Computed values

With DFT-HSE06, we obtain for Zr_Ca in CaLa5 (P4/mmm) (sublattice concentration 1/4) a D(E) averaged from about 0.4 eV below to about 0.4 eV above EF of 1.227 states/eV per atom.

With SOGGA11, we obtain for Ni2AgSn4 (C2/m) a D(E) averaged from about 0.4 eV below to about 0.4 eV above EF of 0.365 states/eV per atom.

With DFT-HSE06, we obtain for Al_Pt in Ti3Rh2Pt2 (C2/m) (sublattice concentration 1/8) a D(E) averaged from about 0.4 eV below to about 0.4 eV above EF of 0.447 states/eV per atom.

With HISS, we obtain for a neutral Te vacancy in CuGa2Te4 (P-42m) (28-atom cell) a D(E) averaged from about 0.4 eV below to about 0.4 eV above EF of 0.314 states/eV per atom.